First-principles data

Task: estimate the GGA-PBEsol result for monoclinic Co8Fe3Ni2 (C2/m).
Answer: magnetization M 1.66 μB/atom

Task: estimate the EV93 result for trigonal CrO6OsTl (P312).
Answer: magnetization M 0.34 μB/atom

Task: estimate the HSE result for a monoclinic S4SnV(001) slab (P21/c) (12.4 Å thick).
Answer: magnetization M 0.21 μB/atom

Task: estimate the LDA result for cubic CrF6K2Na (Fm-3m).
Answer: magnetization M 0.30 μB/atom